Relaxed structures from a DFT study of an ordered monolayer of the thiol C7H8S (R-SH → RS* + ½ H2, R = benzyl) on bare Ta(110)

They can include metastable forms, forms that only their symmetry keeps from distorting, and reference structures, such as a clean host or a free molecule. Many lattices were held, and may come from another functional. Learned potentials proposed many of the starting structures, and made any amorphous part.

A slab (14 C, 14 H, 2 S and 20 Ta atoms), relaxed in rev-vdW-DF2 with the first 10 atoms held:
50
Lattice="-6.6556 2.6893 0 -0.9508 -5.3786 0 0 0 30" pbc="T T F"
Ta -2.852 -4.034 1
Ta -6.656 -1.345 1
Ta -3.803 -1.345 1
Ta -0.951 -1.345 1
Ta -4.754 1.345 1
Ta -4.754 -2.689 3.329
Ta -1.902 -2.689 3.329
Ta -5.705 0 3.329
Ta -2.852 0 3.329
Ta 0 0 3.329
Ta -3.819 -1.368 5.605
Ta -0.933 -1.321 5.611
Ta -2.855 -4.033 5.655
Ta -6.659 -1.34 5.651
Ta -4.741 1.345 5.705
Ta -1.815 -2.585 7.886
Ta -2.951 -0.142 7.908
Ta -0.96 -5.311 7.989
Ta -4.711 -2.647 8.03
Ta -5.74 -0.024 7.985
S -2.855 -4.014 9.54
S -5.232 1.625 9.797
H -0.614 -0.695 11.027
H -7.101 -1.972 11.135
H -3.975 -2.814 11.232
C -3.032 -3.382 11.328
C -6.244 2.316 11.255
H -2.207 -2.659 11.42
H -3.537 -0.332 11.534
C -2.961 -0.1 12.438
C -3.085 -4.35 12.464
H -6.944 0.044 12.53
C -5.806 1.86 12.597
H -5.534 -1.794 12.946
C -6.308 0.68 13.15
C -5.909 -2.725 13.374
H -3.657 -1.817 13.524
C -2.366 -4.076 13.638
C -3.041 -0.923 13.559
H -1.743 -3.187 13.683
C -6.033 0.341 14.474
C -5.594 -3.08 14.684
C -2.333 -0.635 14.726
C -1.521 0.494 14.767
H -6.467 -0.561 14.907
C -5.199 1.149 15.247
H -4.929 -2.448 15.279
H -2.409 -1.299 15.592
H -1.903 -4.641 15.668
H -4.976 0.879 16.282

A slab (14 C, 14 H, 2 S and 20 Ta atoms), relaxed in rev-vdW-DF2 with the first 10 atoms held:
50
Lattice="-6.6556 2.6893 0 -0.9508 -5.3786 0 0 0 30" pbc="T T F"
Ta -2.852 -4.034 1
Ta -6.656 -1.345 1
Ta -3.803 -1.345 1
Ta -0.951 -1.345 1
Ta -4.754 1.345 1
Ta -4.754 -2.689 3.329
Ta -1.902 -2.689 3.329
Ta -5.705 0 3.329
Ta -2.852 0 3.329
Ta 0 0 3.329
Ta -2.842 -4.043 5.643
Ta -0.97 -1.371 5.645
Ta -6.656 -1.342 5.646
Ta -4.746 1.384 5.608
Ta -3.82 -1.354 5.684
Ta -2.856 0.045 7.915
Ta -5.589 0.107 7.855
Ta -1.977 -2.789 7.994
Ta -4.788 -2.703 7.993
Ta -0.086 -0.08 8.012
S -6.481 -1.363 9.575
S -1.558 -1.113 9.822
H -3.707 -0.872 10.884
H -2.688 0.586 11.137
H -5.154 1.695 11.096
C -2.719 -0.512 11.216
H -1.372 -3.768 11.324
C -6.924 -1.041 11.355
H -6.645 0.005 11.552
C -5.121 2.069 12.127
C -6.38 -1.972 12.391
H -3.539 -2.811 12.451
C -2.373 -0.998 12.584
H -4.537 0.172 12.971
H -2.162 -4.638 13.075
C -2.91 -2.188 13.093
C -4.772 1.215 13.175
C -1.612 -0.199 13.445
C -6.307 -1.505 13.714
H -6.574 -0.468 13.931
C -2.714 -2.54 14.429
C -4.728 1.677 14.49
H -3.166 -3.451 14.813
C -5.954 -2.36 14.755
C -1.422 -0.546 14.781
C -1.978 -1.722 15.282
H -4.467 0.989 15.299
H -0.849 0.113 15.434
H -5.904 -1.975 15.778
H -1.848 -1.994 16.333

A slab (14 C, 14 H, 2 S and 20 Ta atoms), relaxed in rev-vdW-DF2 with the first 10 atoms held:
50
Lattice="-6.6556 2.6893 0 -0.9508 -5.3786 0 0 0 30" pbc="T T F"
Ta -2.852 -4.034 1
Ta -6.656 -1.345 1
Ta -3.803 -1.345 1
Ta -0.951 -1.345 1
Ta -4.754 1.345 1
Ta -4.754 -2.689 3.329
Ta -1.902 -2.689 3.329
Ta -5.705 0 3.329
Ta -2.852 0 3.329
Ta 0 0 3.329
Ta -0.95 -1.366 5.616
Ta -3.817 -1.327 5.646
Ta -2.851 -4.033 5.666
Ta -6.658 -1.352 5.656
Ta -4.743 1.374 5.658
Ta -1.887 -2.665 7.922
Ta -0.096 -0.086 7.892
Ta -2.859 -0.012 7.911
Ta -4.664 -2.611 7.985
Ta -5.661 0.056 8.032
S -7.028 -1.161 9.685
S -4.245 1.134 9.841
H -2.7 -0.686 10.426
H -3.039 -4.45 10.934
C -2.951 0.252 10.963
H -1.843 -2.613 11.146
C -0.847 -3.064 11.318
H -6.784 0.454 11.403
H -5.911 2.328 11.545
H -4.469 -1.847 11.898
C -3.409 -0.012 12.35
C -0.832 -3.938 12.541
C -7.15 -2.601 12.5
C -4.151 -1.153 12.686
H -3.432 -3.616 13.114
C -3.038 0.866 13.373
H -5.882 0.967 13.622
C -6.179 2.014 13.669
C -1.158 -3.361 13.779
H -1.466 -2.313 13.824
C -4.471 -1.407 14.019
H -5.055 -2.287 14.27
C -3.338 0.602 14.706
C -1.12 -4.117 14.949
C -6.494 2.595 14.897
C -4.057 -0.546 15.035
H -3.965 -4.081 15.484
H -6.466 1.993 15.81
H -1.37 -3.645 15.903
H -4.311 -0.766 16.076

A slab (14 C, 14 H, 2 S and 24 Ta atoms), relaxed in rev-vdW-DF2 with the first 12 atoms held:
54
Lattice="-4.754 5.3786 0 -3.8032 -5.3786 0 0 0 30" pbc="T T F"
Ta -2.852 -4.034 1
Ta -6.656 -1.345 1
Ta -3.803 -1.345 1
Ta -0.951 -1.345 1
Ta -4.754 1.345 1
Ta -1.902 1.345 1
Ta -4.754 -2.689 3.329
Ta -1.902 -2.689 3.329
Ta -5.705 0 3.329
Ta -2.852 0 3.329
Ta 0 0 3.329
Ta -3.803 2.689 3.329
Ta -6.65 -1.353 5.568
Ta -0.964 -1.358 5.64
Ta -3.801 -1.329 5.62
Ta -2.848 -4.025 5.677
Ta -4.75 1.34 5.675
Ta -1.904 1.342 5.699
Ta -5.83 -0.142 7.914
Ta -0.087 -0.037 7.892
Ta -3.696 2.828 7.906
Ta -4.605 -2.618 7.99
Ta -6.575 2.719 7.959
Ta -2.941 -0.093 8.061
S -4.852 1.404 9.53
S -1.455 1.116 9.765
H -4.58 4.943 10.706
H -2.255 -1.612 11.038
H -5.524 -1.071 11.024
C -0.409 0.371 11.187
C -4.61 1.54 11.373
H -3.522 -4.209 11.492
H -3.537 1.292 11.469
H -4.745 2.61 11.593
C -2.189 -1.172 12.042
C -5.767 -0.643 12.004
C -1.288 -0.122 12.283
C -5.43 0.686 12.291
H -3.727 -2.436 12.846
H -2.794 2.896 12.76
C -6.379 -1.436 12.977
C -3.021 -1.633 13.058
C -1.248 0.449 13.564
C -5.739 1.207 13.558
H -4.339 -4.13 13.776
H -5.481 2.244 13.79
C -6.669 -0.918 14.24
C -2.973 -1.065 14.333
C -6.351 0.412 14.527
C -2.081 -0.021 14.583
H -7.146 -1.549 14.996
H -3.638 -1.426 15.121
H -6.58 0.834 15.509
H -2.031 0.434 15.575

A slab (14 C, 14 H, 2 S and 24 Ta atoms), relaxed in rev-vdW-DF2 with the first 12 atoms held:
54
Lattice="0 8.0679 0 -5.7048 0 0 0 0 30" pbc="T T F"
Ta -4.754 1.345 1
Ta -1.902 1.345 1
Ta -2.852 4.034 1
Ta 0 4.034 1
Ta -3.803 6.723 1
Ta -0.951 6.723 1
Ta -2.852 0 3.329
Ta 0 0 3.329
Ta -3.803 2.689 3.329
Ta -0.951 2.689 3.329
Ta -4.754 5.379 3.329
Ta -1.902 5.379 3.329
Ta -4.755 1.347 5.594
Ta -1.9 1.343 5.639
Ta -2.862 4.022 5.664
Ta -0.004 4.036 5.674
Ta -3.791 6.715 5.669
Ta -0.94 6.731 5.651
Ta -5.616 0.109 7.942
Ta -0.971 2.691 7.91
Ta -2.821 8.048 7.898
Ta -3.907 2.562 7.963
Ta -1.894 5.392 8.028
Ta -4.734 5.363 8.063
S -3.189 4.133 9.686
S -0.592 6.629 9.678
H -1.166 3.058 11.074
H -4.404 0.337 11.294
H -1.585 8.012 11.3
C -1.088 7.038 11.445
H -4.653 3.93 11.542
C -3.63 4.334 11.468
H -3.706 5.423 11.628
H -1.837 6.287 11.724
C -1.485 3.095 12.123
C -4.557 7.908 12.26
C -2.706 3.685 12.466
C -5.702 7.12 12.461
H -5.418 2.089 12.838
H -2.758 0.65 13.14
C -0.664 2.546 13.113
C -3.632 0.012 13.292
C -0.173 6.476 13.696
C -3.093 3.703 13.817
H -1.055 5.847 13.855
H -4.045 4.163 14.092
C -1.052 2.57 14.453
C -3.83 7.462 14.53
C -4.954 6.655 14.728
C -2.275 3.15 14.802
H -0.404 2.132 15.216
H -3.106 7.609 15.335
H -5.113 6.161 15.69
H -2.596 3.173 15.847

A slab (14 C, 14 H, 2 S and 24 Ta atoms), relaxed in rev-vdW-DF2 with the first 12 atoms held:
54
Lattice="0 8.0679 0 -5.7048 0 0 0 0 30" pbc="T T F"
Ta -4.754 1.345 1
Ta -1.902 1.345 1
Ta -2.852 4.034 1
Ta 0 4.034 1
Ta -3.803 6.723 1
Ta -0.951 6.723 1
Ta -2.852 0 3.329
Ta 0 0 3.329
Ta -3.803 2.689 3.329
Ta -0.951 2.689 3.329
Ta -4.754 5.379 3.329
Ta -1.902 5.379 3.329
Ta -1.908 1.321 5.616
Ta -4.756 1.362 5.644
Ta -3.793 6.749 5.608
Ta -2.854 4.021 5.667
Ta -0.001 4.027 5.677
Ta -0.939 6.716 5.691
Ta -2.852 0.014 7.934
Ta -1.082 2.553 7.946
Ta -4.622 5.521 7.886
Ta -5.635 0.074 7.998
Ta -3.86 2.681 7.988
Ta -1.886 5.28 8.019
S -5.606 4.022 9.528
S -1.402 7.052 9.737
H -3.027 3.44 10.695
H -2.615 0.456 11.203
H -3.279 6.861 11.238
H -5.196 5.529 11.305
C -2.358 7.459 11.319
C -5.509 4.472 11.351
C -3.327 3.232 11.731
H -0.836 4.447 11.729
H -5.626 0.393 12.069
H -1.483 2.218 12.196
C -4.578 3.659 12.198
C -2.45 2.554 12.578
C -1.594 7.173 12.568
C -0.355 7.788 12.818
H -3.075 5.794 13.335
C -4.923 3.398 13.533
C -2.12 6.292 13.525
C -2.793 2.309 13.91
H -0.186 3.735 13.911
C -5.375 7.537 14.006
H -4.411 8.017 14.184
C -4.033 2.741 14.386
H -2.096 1.777 14.565
C -1.441 6.056 14.723
C -0.213 6.675 14.965
H -4.319 2.555 15.424
H -1.871 5.373 15.461
H -5.378 6.483 15.896

A slab (14 C, 14 H, 2 S and 24 Ta atoms), relaxed in rev-vdW-DF2 with the first 12 atoms held:
54
Lattice="2.8524 8.0679 0 -5.7048 0 0 0 0 30" pbc="T T F"
Ta -4.754 1.345 1
Ta -1.902 1.345 1
Ta -2.852 4.034 1
Ta 0 4.034 1
Ta -0.951 6.723 1
Ta 1.902 6.723 1
Ta -2.852 0 3.329
Ta 0 0 3.329
Ta -3.803 2.689 3.329
Ta -0.951 2.689 3.329
Ta -1.902 5.379 3.329
Ta 0.951 5.379 3.329
Ta -1.911 1.333 5.63
Ta -2.886 4.004 5.617
Ta -0.035 4.05 5.595
Ta -4.733 1.371 5.688
Ta -0.958 6.729 5.659
Ta 1.917 6.739 5.673
Ta -0.95 2.711 7.856
Ta -2.115 5.243 7.949
Ta 0.742 5.446 7.937
Ta -2.735 0.145 8.09
Ta -3.83 2.683 8.147
Ta -5.672 0.047 8.168
S -0.995 6.581 9.566
C 0.156 1.973 9.741
S -3.664 4.625 9.763
C -1.446 0.175 10.106
H -4.546 2.348 10.087
C -0.881 3.019 10.112
C -2.577 1.227 10.182
C -0.097 0.639 10.28
H -0.378 3.872 10.575
H 1.208 7.324 10.665
H -3.382 0.832 10.812
C -2.015 2.445 10.828
H -5.197 0.271 11.103
H -1.367 5.121 11.382
C -1.311 6.21 11.441
H -2.331 6.581 11.598
C -2.475 2.875 12.028
H 1.001 4.999 12.222
H -3.335 2.4 12.506
C -0.366 6.657 12.502
H -2.016 3.708 12.565
C 0.776 5.895 12.808
H -4.414 0.292 13.102
C -0.65 7.784 13.29
C 1.628 6.275 13.844
H -3.192 5.673 14.069
C -2.649 0.097 14.325
C 1.35 7.418 14.6
H -2.883 0.98 14.923
H 2.021 7.716 15.409

A slab (14 C, 14 H, 2 S and 28 Ta atoms), relaxed in rev-vdW-DF2 with the first 14 atoms held:
58
Lattice="8.5572 8.0679 0 -3.8032 2.6893 0 0 0 30" pbc="T T F"
Ta -1.902 1.345 1
Ta 0.951 1.345 1
Ta 0 4.034 1
Ta 2.852 4.034 1
Ta 1.902 6.723 1
Ta 4.754 6.723 1
Ta 3.803 9.412 1
Ta 0 0 3.329
Ta -0.951 2.689 3.329
Ta 1.902 2.689 3.329
Ta 0.951 5.379 3.329
Ta 3.803 5.379 3.329
Ta 2.852 8.068 3.329
Ta 5.705 8.068 3.329
Ta 0.951 1.347 5.558
Ta 1.883 6.704 5.637
Ta 4.774 6.747 5.638
Ta 2.846 4.039 5.675
Ta 0.012 4.056 5.658
Ta 3.808 9.406 5.677
Ta 6.641 9.389 5.664
Ta -0.95 2.69 7.839
Ta 0.081 0.105 7.891
Ta 1.819 2.591 7.905
Ta 3.856 5.467 7.922
Ta 2.796 7.979 7.928
Ta 0.94 5.392 8.046
Ta 5.719 8.04 8.079
S 2.722 4.099 9.594
S 3.955 9.351 9.572
H -2.498 2.885 11.022
H 1.94 5.572 11.325
C 2.157 4.494 11.377
C 3.76 9.5 11.439
H 1.222 3.924 11.47
H 7.051 7.778 11.544
H 3.072 8.686 11.714
C -2.436 2.218 11.89
H 4.322 5.946 12.097
C 5.038 9.451 12.211
H -0.429 2.825 12.383
C 3.155 4.156 12.419
C -1.272 2.188 12.662
C 4.221 5.029 12.688
H 2.206 2.293 12.966
C 3.036 2.977 13.169
C 5.152 8.597 13.32
H 4.323 7.93 13.572
C 1.326 7.428 13.706
C -1.18 1.358 13.782
H 2.133 8.132 13.928
C 6.302 8.597 14.112
C 0.153 5.369 14.176
H -0.266 1.338 14.382
C 1.2 6.251 14.451
H 0.049 4.446 14.753
H 6.365 7.938 14.981
H 1.918 6.019 15.241

A slab (14 C, 14 H, 2 S and 28 Ta atoms), relaxed in rev-vdW-DF2 with the first 14 atoms held:
58
Lattice="-9.5081 2.6893 0 -0.9508 -5.3786 0 0 0 30" pbc="T T F"
Ta -2.852 -4.034 1
Ta -9.508 -1.345 1
Ta -6.656 -1.345 1
Ta -3.803 -1.345 1
Ta -0.951 -1.345 1
Ta -7.606 1.345 1
Ta -4.754 1.345 1
Ta -7.606 -2.689 3.329
Ta -4.754 -2.689 3.329
Ta -1.902 -2.689 3.329
Ta -8.557 0 3.329
Ta -5.705 0 3.329
Ta -2.852 0 3.329
Ta 0 0 3.329
Ta -5.686 -4.007 5.638
Ta -3.818 -1.377 5.637
Ta -0.937 -1.313 5.61
Ta -7.615 1.307 5.611
Ta -2.848 -4.036 5.662
Ta -9.505 -1.345 5.696
Ta -6.657 -1.347 5.664
Ta -7.733 -2.82 7.906
Ta -1.763 -2.567 7.911
Ta -2.924 -0.104 7.912
Ta -5.625 0.092 7.917
Ta -8.488 0.014 7.983
Ta -0.068 -0.018 7.957
Ta -4.757 -2.69 8.074
S -2.86 -3.994 9.53
S -6.65 -1.392 9.546
H -7.11 1.733 10.757
C -2.42 -4.365 11.339
H -1.435 -0.085 11.332
H -1.401 -3.963 11.437
C -6.476 -1.493 11.423
H -5.599 -2.151 11.546
C -8.366 -3.157 11.689
H -6.215 -0.474 11.744
H -3.893 0.019 12.018
H -9.033 0.843 12.011
C -7.68 -2.02 12.14
C -3.36 -3.826 12.353
C -8.501 1.715 12.402
C -3.628 0.901 12.61
H -2.079 -2.178 12.907
C -3.026 -2.691 13.106
C -8.105 -1.411 13.331
C -5.424 -4.023 13.62
C -8.907 2.319 13.595
H -7.58 -0.525 13.698
H -5.416 0.839 13.819
C -3.872 -2.236 14.119
C -9.18 -1.928 14.057
H -0.248 -0.768 14.157
C -5.069 -2.907 14.384
H -3.594 -1.358 14.705
H -9.493 -1.441 14.984
H -5.73 -2.556 15.18

A slab (14 C, 14 H, 2 S and 28 Ta atoms), relaxed in rev-vdW-DF2 with the first 14 atoms held:
58
Lattice="0 8.0679 0 -6.6556 2.6893 0 0 0 30" pbc="T T F"
Ta -1.902 1.345 1
Ta -5.705 4.034 1
Ta -2.852 4.034 1
Ta 0 4.034 1
Ta -3.803 6.723 1
Ta -0.951 6.723 1
Ta -4.754 9.412 1
Ta 0 0 3.329
Ta -3.803 2.689 3.329
Ta -0.951 2.689 3.329
Ta -4.754 5.379 3.329
Ta -1.902 5.379 3.329
Ta -5.705 8.068 3.329
Ta -2.852 8.068 3.329
Ta -1.927 1.309 5.611
Ta -0.004 4.013 5.621
Ta -2.83 4.065 5.607
Ta -4.752 9.432 5.625
Ta -5.705 4.032 5.671
Ta -3.808 6.745 5.694
Ta -0.95 6.704 5.687
Ta -1.022 2.499 7.875
Ta -3.722 2.875 7.882
Ta -4.753 5.425 7.968
Ta -1.932 5.373 8.007
Ta -5.707 8.047 7.958
Ta -0.008 8.002 7.97
Ta -2.838 8.082 8.02
S -0.267 4.018 9.586
S -4.647 9.492 9.576
H -2.915 7.39 10.603
H -5.28 4.57 10.699
H -1.223 2.874 11.423
C -0.504 3.709 11.437
H -0.717 6.852 11.53
C -2.547 7.96 11.471
C -4.656 9.336 11.452
C -5.035 5.076 11.644
H -5.403 8.548 11.624
H -5.034 2.227 11.833
H -0.993 4.607 11.846
H -3.2 3.996 11.88
C -1.315 7.621 12.025
C -3.33 8.973 12.038
C -5.902 6.048 12.16
C -3.869 4.737 12.323
C -2.866 1.546 13.197
C -0.86 8.259 13.18
C -5.58 6.664 13.379
C -3.561 5.341 13.545
H -6.551 10.682 13.621
H -3.473 2.33 13.659
C -1.647 1.183 13.773
H -6.247 7.429 13.79
H -2.645 5.073 14.079
C -4.423 6.304 14.074
H -1.301 1.687 14.679
H -4.185 6.791 15.022

A slab (14 C, 14 H, 2 S and 28 Ta atoms), relaxed in rev-vdW-DF2 with the first 14 atoms held:
58
Lattice="-9.5081 2.6893 0 -0.9508 -5.3786 0 0 0 30" pbc="T T F"
Ta -2.852 -4.034 1
Ta -9.508 -1.345 1
Ta -6.656 -1.345 1
Ta -3.803 -1.345 1
Ta -0.951 -1.345 1
Ta -7.606 1.345 1
Ta -4.754 1.345 1
Ta -7.606 -2.689 3.329
Ta -4.754 -2.689 3.329
Ta -1.902 -2.689 3.329
Ta -8.557 0 3.329
Ta -5.705 0 3.329
Ta -2.852 0 3.329
Ta 0 0 3.329
Ta -5.68 -3.989 5.611
Ta -3.821 -1.359 5.648
Ta -6.648 -1.322 5.627
Ta -7.635 1.319 5.649
Ta -2.832 -4.041 5.686
Ta -9.51 -1.356 5.68
Ta -0.969 -1.366 5.653
Ta -5.666 0.127 7.818
Ta -7.635 -2.699 7.953
Ta -4.722 -2.711 8.025
Ta -0.087 -0.059 7.966
Ta -8.514 -0.039 7.977
Ta -2.881 0.002 7.96
Ta -1.901 -2.785 8.197
S -6.444 -1.348 9.636
C -4.451 -4.121 9.941
C -1.51 -0.26 9.935
S -7.959 1.754 9.859
C -1.538 -4.494 10.088
C -3.529 -2.967 10.074
C -2.932 -0.053 10.143
H -5.448 -4.028 10.391
C -2.122 -3.204 10.386
H -1.126 -1.182 10.364
H -3.955 -2.135 10.625
C -9.789 -2.192 10.793
H -9.054 -1.372 10.813
H -3.466 -0.704 10.82
H -1.672 -2.632 11.204
C -6.433 -1.723 11.567
H -5.674 -2.509 11.671
H -7.42 -2.174 11.711
H -9.986 -2.575 11.815
H -8.203 0.172 12.425
C -6.172 -0.575 12.467
H -4.101 -1.101 12.801
C -7.199 0.313 12.837
C -4.899 -0.389 13.032
C -6.954 1.354 13.731
C -4.649 0.661 13.917
H -7.767 2.027 14.019
H -3.652 0.782 14.347
C -5.676 1.54 14.268
H -6.436 -3.017 14.961
